Computed values

CoRuO5B [P21/c, #14] was studied in r2SCAN+U, where its volume equals 9 Å³/atom.
YMn3AlGe [P-6m2] was studied in DFT-r2SCAN, where its volume equals 18 Å³/atom.